Calculated properties

At the HISS level, Ge on Si's site next to a vacancy of C in 4H-SiC (space group P63mc) (on the hexagonal site of Si and the quasi-cubic site of C, net spin 0 μB at charge 0 and 1 μB at charge -1, in a metastable form at charge -1) (remark: this method missed its lab check) shows a transition level ε(0/-) measured from the VBM of 3.05 eV and a transition level ε(0/-) measured down from the CBM of 0.63 eV.
According to r²SCAN, a pair made of Hf incorporated on the Si sublattice and Mg incorporated on the Si sublattice in beta-trisilicon tetranitride (space group P63/m) (ground-state configuration in each charge state) (remark: not checked against measurements) has a transition level ε(-/2-) measured from the VBM of 1.04 eV, a pressure dependence of the (-1/-2) level above EV, d(ET − EV)/dP of 8 meV/GPa and a pressure dependence of the (-1/-2) level depth below EC, d(EC − ET)/dP of 7 meV/GPa.
According to HSE, a pair made of antisite As on the B sublattice and Si incorporated on the B sublattice in cubic boron monoarsenide (ground-state configuration in each charge state) (remark: not checked against measurements) has a transition level ε(0/-) measured from the VBM of 1.57 eV, a pressure dependence of the (0/-1) level above EV, d(ET − EV)/dP of 0 meV/GPa and a pressure dependence of the (0/-1) level depth below EC, d(EC − ET)/dP of -7 meV/GPa.
According to r²SCAN+rVV10, Ti_W in free-standing monolayer Janus 2H-WSSe (remark: depends on the cell's size; such values missed their lab check) has a transition level ε(+/0) measured from the VBM of -0.16 eV, a transition level ε(+/0) measured down from the CBM of 2.01 eV and a Fermi-level position of the +1/0 charge-state transition, with the vacuum level as zero of -5.82 eV.
According to DD-r²SCAN, a pair made of Mn incorporated on the Ga sublattice and a Ga vacancy in wurtzite gallium mononitride (space group P63mc) (ground-state configuration in each charge state) (remark: the spin is unsure; not checked against measurements) has a transition level ε(+/0) measured from the VBM of 1.17 eV, a pressure dependence of the (+1/0) level above EV, d(ET − EV)/dP of 11 meV/GPa and a pressure dependence of the (+1/0) level depth below EC, d(EC − ET)/dP of 26 meV/GPa.
According to HSE, an aluminum–nitrogen divacancy in w-aluminium nitride (overall spin moment 0 μB when the defect charge is 0, 1 μB when it is -1) has a transition level ε(0/-) measured from the VBM of 2.39 eV and a transition level ε(0/-) measured down from the CBM of 3.21 eV.
At the HSE level, N incorporated on the O sublattice in o-hafnium(IV) oxide (space group Pca21) (O site surrounded by 3 Hf atoms averaging 2.10 Å away, m_tot(q = +2) = 1 μB, m_tot(q = +1) = 0 μB, q = +2 not in its ground-state configuration) shows a transition level ε(2+/+) measured from the VBM of 1.53 eV and a transition level ε(2+/+) measured down from the CBM of 4.56 eV.
At the HSE level, an interstitial Mo atom in ordered Ga0.875Al0.125As (space group F-43m) (atomically ordered alloy) (remark: a lower state may be missing; spin-orbit coupling matters here, and is left out; less sure for a partly filled d or f shell; this method missed its lab check) shows a transition level ε(2+/+) measured from the VBM of 0.36 eV, a transition level ε(2+/+) measured down from the CBM of 1.13 eV, a transition level ε(+/0) measured from the VBM of 0.85 eV and a transition level ε(+/0) measured down from the CBM of 0.63 eV.
At the r²SCAN level, a pair made of N incorporated on the O sublattice and an interstitial H atom in cubic scandium sesquioxide (space group Ia-3) (ground-state configuration in each charge state) (remark: the pair may not be bound; not checked against measurements) shows a transition level ε(0/2-) measured from the VBM of 3.82 eV, a pressure dependence of the (0/-2) level above EV, d(ET − EV)/dP of 13 meV/GPa and a pressure dependence of the (0/-2) level depth below EC, d(EC − ET)/dP of -4 meV/GPa.
According to HSE, a pair made of Ga incorporated on the Al sublattice and an O vacancy in corundum (aluminum(III) oxide) (overall spin moment 0 μB when the defect charge is 0, 1 μB when it is -1) has a transition level ε(0/-) measured from the VBM of 7.17 eV and a transition level ε(0/-) measured down from the CBM of 0.95 eV.
According to r²SCAN+rVV10 with HSE06 band edges, Mn incorporated on the Bi sublattice in rhombohedral dibismuth tritelluride (space group R-3m) (remark: spin-orbit coupling matters here, and is left out; less sure for a partly filled d or f shell; this method missed its lab check) has a transition level ε(0/-) measured from the VBM of 0.07 eV and a transition level ε(0/-) measured down from the CBM of 0.78 eV.
At the HSE level, Hf on B's site in free-standing monolayer h-BN (remark: depends on the cell's size; the electrons may not be bound; such values missed their lab check) shows a transition level ε(0/-) measured from the VBM of 5.70 eV and a Fermi-level position of the 0/-1 charge-state transition, with the vacuum level as zero of -0.87 eV.
According to rev-vdW-DF2, substitutional Ta on the S site in freestanding 2H-WS2 monolayer (remark: such values missed their lab check) has a transition level ε(+/0) measured from the VBM of 0.92 eV, a transition level ε(+/0) measured down from the CBM of 0.95 eV, a Fermi-level position of the +1/0 charge-state transition, with the vacuum level as zero of -5.01 eV, a transition level ε(0/-) measured from the VBM of 2.04 eV, a transition level ε(0/-) measured down from the CBM of -0.18 eV and a Fermi-level position of the 0/-1 charge-state transition, with the vacuum level as zero of -3.89 eV.
According to DD-r²SCAN, a pair made of Ge at a substitutional site and Mg at a substitutional site in diamond (carbon) (overall spin moment 0 μB when the defect charge is 0, 1 μB when it is -1) (remark: it has rearranged away from the named sites) has a transition level ε(0/-) measured from the VBM of 4.56 eV and a transition level ε(0/-) measured down from the CBM of 1.03 eV.
At the DD-RSH-CAM level, Ir incorporated on the Al sublattice in ordered AlSb0.75As0.25 (space group P-43m) (atomically ordered alloy) (remark: spin-orbit coupling matters here, and is left out; less sure for a partly filled d or f shell; a charge may not be stable) shows a transition level ε(-/2-) measured from the VBM of 1.47 eV and a transition level ε(-/2-) measured down from the CBM of 0.01 eV.
According to G0W0@r²SCAN + r²SCAN+rVV10 relaxation energies, Pt incorporated on the Ge sublattice in cristobalite-like germanium(IV) selenide (space group I-42d) (remark: spin-orbit coupling matters here, and is left out; less sure for a partly filled d or f shell; not converged with the cell's size; not checked against measurements) has a transition level ε(-/2-) measured from the VBM of 1.94 eV and a transition level ε(2-/3-) measured from the VBM of 2.50 eV.
According to r²SCAN+rVV10 with HSE06 band edges, Ni incorporated on the Mo sublattice in 2H-molybdenum(IV) selenide (remark: less sure for a partly filled d or f shell; this method missed its lab check) has a transition level ε(+/0) measured from the VBM of 0.19 eV, a transition level ε(+/0) measured down from the CBM of 1.21 eV, a transition level ε(0/-) measured from the VBM of 0.62 eV and a transition level ε(0/-) measured down from the CBM of 0.77 eV.
According to HSE, antisite O on the N sublattice in sinoite (disilicon dinitride oxide) (overall spin moment 0 μB when the defect charge is +1, 1 μB when it is 0) (remark: one charge is never the lowest (negative U)) has a transition level ε(+/0) measured from the VBM of 4.66 eV and a transition level ε(+/0) measured down from the CBM of 1.94 eV.
At the HSE06 on r²SCAN geometries level, an extra Sr atom in organosilicate glass (SiCOH) with one methyl group to three Si (mean over cells' lowest sites) (remark: not checked against measurements; the glass is a bond-switching model) shows a transition level ε(2+/0) measured from the VBM of 4.54 eV.
At the HISS level, N on O's site next to interstitial H in bixbyite In2O3 (space group Ia-3) (net spin 1 μB at charge +3 and 0 μB at charge +2, in a metastable form at charge +2) (remark: it has rearranged away from the named sites; one charge is never the lowest (negative U); the pair isn't bound at some charges; this method missed its lab check) shows a transition level ε(3+/2+) measured from the VBM of 1.90 eV and a transition level ε(3+/2+) measured down from the CBM of 1.64 eV.
At the HISS level, an As self-interstitial in zinc-blende gallium monoarsenide (space group F-43m) (spin magnetic moments of 0 and 1 μB in charge states +1 and 0, respectively, metastable in charge state +1) (remark: this method missed its lab check) shows a transition level ε(+/0) measured from the VBM of 0.45 eV and a transition level ε(+/0) measured down from the CBM of 1.26 eV.
According to r²SCAN+rVV10 + SOC, Si_S in free-standing monolayer 1T-ZrS2 (remark: a shallow level, mostly set by the cell's size; depends on the cell's size; such values missed their lab check) has a transition level ε(2+/+) measured from the VBM of 1.00 eV, a transition level ε(2+/+) measured down from the CBM of 0.49 eV and a Fermi-level position of the +2/+1 charge-state transition, with the vacuum level as zero of -5.76 eV.
According to DD-r²SCAN, a pair made of C incorporated on the O sublattice and an interstitial Cu atom in alpha-quartz silicon(IV) oxide (overall spin moment 1 μB when the defect charge is +2, 2 μB when it is +1) (remark: may be a broken-symmetry spin state; the spin is unsure) has a transition level ε(2+/+) measured from the VBM of 2.87 eV and a transition level ε(2+/+) measured down from the CBM of 7.71 eV.
At the G0W0@r²SCAN + r²SCAN+rVV10 relaxation energies level, an interstitial As atom in ordered Ga0.5Al0.5Sb (space group P-4m2) (atomically ordered alloy) (remark: a lower state may be missing; spin-orbit coupling matters here, and is left out; a charge may not be stable; not converged with the cell's size; not checked against measurements) shows a transition level ε(+/0) measured from the VBM of 0.55 eV and a transition level ε(0/-) measured from the VBM of 0.56 eV.